Calculated properties

Task: estimate the r2SCAN-D4//ωB97X-D3(BJ) result for the dissociation of an isolated GeBr3I molecule into GeBr3 and I⁻ upon capture of a free electron (remark: not checked against measurements).
Answer: thermochemical reaction threshold ΔE(0 K) -0.69 eV

Task: estimate the PBE0-D3(BJ)//ωB97X-D3(BJ) result for the gas-phase ion-pair formation e⁻ + Cu(NHMe) → Cu⁻ + NHMe⁺ (rearranged) + e⁻ (remark: not checked against measurements).
Answer: thermochemical reaction threshold ΔE(0 K) 6.99 eV

Task: estimate the B2GP-PLYP-D3(BJ)//ωB97X-D3(BJ) result for the gas-phase dissociative ionization e⁻ + Mg(iPr)Cl → MgCl + iPr⁺ + 2 e⁻ (remark: not checked against measurements).
Answer: thermochemical reaction threshold ΔE(0 K) 9.45 eV

Q: What does CCSD(T)//ωB97X-D3(BJ) give for the gas-phase dissociative electron attachment e⁻ + AlCl2(NHMe) → AlCl2⁻ + NHMe (remark: not checked against measurements)?
A: The thermochemical reaction threshold ΔE(0 K) is 1.98 eV.

Q: What does r2SCAN-D4//ωB97X-D3(BJ) give for the gas-phase dissociative electron attachment e⁻ + Rh(C5Me5) → Rh + C5Me5⁻ (remark: not checked against measurements; a ground state's spin is unsure; an atom's spin-orbit lowering may be too small)?
A: The thermochemical reaction threshold ΔE(0 K) is 1.75 eV.

Task: estimate the CCSD(T)//ωB97X-D3(BJ) result for gas-phase dissociative attachment (e + Rh(CO)2(NO) → CO + Rh(CO)(NO)⁻) (remark: not checked against measurements; some of this molecule's thresholds have a large triples correction).
Answer: thermochemical reaction threshold ΔE(0 K) 0.11 eV

Task: estimate the CCSD(T)//ωB97X-D3(BJ) result for the gas-phase dissociative ionization e⁻ + GaMe2Et → GaMeEt⁺ + CH3 + 2 e⁻ (remark: not checked against measurements).
Answer: thermochemical reaction threshold ΔE(0 K) 9.14 eV

Q: What does PBE0-D3(BJ)//ωB97X-D3(BJ) give for the gas-phase dissociative electron attachment e⁻ + TiF4(OMe2) → TiF4⁻ + Me2O (remark: not checked against measurements)?
A: The thermochemical reaction threshold ΔE(0 K) is -1.00 eV.

Q: What does B2GP-PLYP-D3(BJ)//ωB97X-D3(BJ) give for the gas-phase ion-pair formation e⁻ + SiEt(OMe) → SiEt⁺ + OCH3⁻ + e⁻ (remark: not checked against measurements)?
A: The thermochemical reaction threshold ΔE(0 K) is 9.95 eV.

Task: estimate the B2GP-PLYP-D3(BJ)//ωB97X-D3(BJ) result for the gas-phase dissociative ionization e⁻ + RuCpMe(CO) → RuCpMe⁺ + CO + 2 e⁻ (remark: not checked against measurements).
Answer: thermochemical reaction threshold ΔE(0 K) 9.06 eV

Q: What does PBE0-D3(BJ)//ωB97X-D3(BJ) give for the gas-phase ion-pair formation e⁻ + TaF5(SMe2) → TaF5⁻ + Me2S⁺ + e⁻ (remark: not checked against measurements)?
A: The thermochemical reaction threshold ΔE(0 K) is 8.30 eV.

Q: What does ωB97M-V//ωB97X-D3(BJ) give for the gas-phase ion-pair formation e⁻ + BH(NEtMe) → BH⁻ + NEtMe⁺ (rearranged) + e⁻ (remark: not checked against measurements)?
A: The thermochemical reaction threshold ΔE(0 K) is 9.59 eV.

Q: What does PBE0-D3(BJ)//ωB97X-D3(BJ) give for the dissociation of an isolated InClI molecule into InCl and I⁻ upon capture of a free electron (remark: not checked against measurements)?
A: The thermochemical reaction threshold ΔE(0 K) is -2.00 eV.

Q: What does r2SCAN-D4//ωB97X-D3(BJ) give for the gas-phase dissociative ionization e⁻ + AlMe2(NHMe) → AlMe(NHMe)⁺ + CH3 + 2 e⁻ (remark: not checked against measurements)?
A: The thermochemical reaction threshold ΔE(0 K) is 9.73 eV.

Task: estimate the ωB97M-V//ωB97X-D3(BJ) result for the gas-phase ion-pair formation e⁻ + GaMe2Cl → GaMe2⁺ + Cl⁻ + e⁻ (remark: not checked against measurements).
Answer: thermochemical reaction threshold ΔE(0 K) 7.02 eV

Task: estimate the ωB97M-V//ωB97X-D3(BJ) result for the gas-phase ion-pair formation e⁻ + Pt(MeCp)Me3 → Pt(MeCp)Me2⁺ + CH3⁻ + e⁻ (remark: not checked against measurements).
Answer: thermochemical reaction threshold ΔE(0 K) 8.90 eV

Task: estimate the r2SCAN-D4//ωB97X-D3(BJ) result for the gas-phase ion-pair formation e⁻ + TeMe(SiH3) → Te(SiH3)⁻ + CH3⁺ + e⁻ (remark: not checked against measurements).
Answer: thermochemical reaction threshold ΔE(0 K) 9.80 eV

Task: estimate the PBE0-D3(BJ)//ωB97X-D3(BJ) result for the gas-phase dissociative ionization e⁻ + InH(NEtMe) → InH⁺ + NEtMe + 2 e⁻ (remark: not checked against measurements).
Answer: thermochemical reaction threshold ΔE(0 K) 8.97 eV

Task: estimate the ωB97M-V//ωB97X-D3(BJ) result for the gas-phase ion-pair formation e⁻ + Zr(CF3)(OMe)3 → Zr(OMe)3⁺ + CF3⁻ + e⁻ (remark: not checked against measurements).
Answer: thermochemical reaction threshold ΔE(0 K) 7.37 eV

Task: estimate the r2SCAN-D4//ωB97X-D3(BJ) result for dissociative ionization of gaseous Rh(SiH3)(CO)3 to Rh(CO)3⁺ + SiH3 + 2e⁻ by electron impact (remark: not checked against measurements).
Answer: thermochemical reaction threshold ΔE(0 K) 10.43 eV

Q: What does PBE0-D3(BJ)//ωB97X-D3(BJ) give for the gas-phase dissociative ionization e⁻ + Co(CO)(NO)(CNMe) → Co(CO)(CNMe)⁺ + NO + 2 e⁻ (CNMe: methyl isocyanide) (remark: not checked against measurements)?
A: The thermochemical reaction threshold ΔE(0 K) is 7.58 eV.

Task: estimate the ωB97M-V//ωB97X-D3(BJ) result for the gas-phase dissociative electron attachment e⁻ + ZnCl2(OMe2) → ZnCl(OMe2)⁻ (as loosely held pieces) + Cl (remark: not checked against measurements).
Answer: thermochemical reaction threshold ΔE(0 K) 2.72 eV

Q: What does PBE0-D3(BJ)//ωB97X-D3(BJ) give for the gas-phase dissociative ionization e⁻ + GeCl2(NMe3) → GeCl2⁺ + NMe3 + 2 e⁻ (remark: not checked against measurements)?
A: The thermochemical reaction threshold ΔE(0 K) is 11.19 eV.

Task: estimate the r2SCAN-D4//ωB97X-D3(BJ) result for the gas-phase ion-pair formation e⁻ + NbCl4(SMe) → NbCl3(SMe)⁺ + Cl⁻ + e⁻ (remark: not checked against measurements).
Answer: thermochemical reaction threshold ΔE(0 K) 6.88 eV

Q: What does PBE0-D3(BJ)//ωB97X-D3(BJ) give for the dissociation of an isolated RuClBr2 molecule into RuClBr and Br⁻ upon capture of a free electron (remark: not checked against measurements)?
A: The thermochemical reaction threshold ΔE(0 K) is -1.25 eV.

Task: estimate the PBE0-D3(BJ)//ωB97X-D3(BJ) result for the gas-phase dissociative electron attachment e⁻ + TiCpCl2 → TiCpCl + Cl⁻ (remark: not checked against measurements).
Answer: thermochemical reaction threshold ΔE(0 K) 0.89 eV

Q: What does PBE0-D3(BJ)//ωB97X-D3(BJ) give for the gas-phase dissociative ionization e⁻ + GeMe2I → GeMeI⁺ + CH3 + 2 e⁻ (remark: not checked against measurements)?
A: The thermochemical reaction threshold ΔE(0 K) is 10.12 eV.

Q: What does ωB97M-V//ωB97X-D3(BJ) give for the reaction TiOI2(g) + e⁻ → TiI2⁻(g) + O(g) (remark: not checked against measurements; unsure, as CCSD(T) disagrees; a ground state's spin is unsure)?
A: The thermochemical reaction threshold ΔE(0 K) is 4.47 eV.

Task: estimate the PBE0-D3(BJ)//ωB97X-D3(BJ) result for the gas-phase dissociative electron attachment e⁻ + MeOH → OCH3⁻ + H (parent molecule: methanol) (remark: not checked against measurements).
Answer: thermochemical reaction threshold ΔE(0 K) 2.82 eV

Task: estimate the CCSD(T)//ωB97X-D3(BJ) result for ion-pair production in the gas phase (e + AlH2(OSiH3) → AlH(OSiH3)⁺ + H⁻ + e) (remark: not checked against measurements).
Answer: thermochemical reaction threshold ΔE(0 K) 9.84 eV

Q: What does B2GP-PLYP-D3(BJ)//ωB97X-D3(BJ) give for the gas-phase dissociative electron attachment e⁻ + SiMe3(NHMe) → SiMe3 + NHMe⁻ (remark: not checked against measurements)?
A: The thermochemical reaction threshold ΔE(0 K) is 3.95 eV.

Q: What does B2GP-PLYP-D3(BJ)//ωB97X-D3(BJ) give for the gas-phase ion-pair formation e⁻ + CF2CFCF2 → C2F3⁻ + CF2⁺ + e⁻ (parent molecule: pentafluoroallyl radical) (remark: not checked against measurements)?
A: The thermochemical reaction threshold ΔE(0 K) is 12.22 eV.